DFT results

rock-salt ytterbium phosphide by hybrid DFT (HSE06) -> average DOS within approximately ±0.4 eV of the Fermi level 1.002 states/eV per atom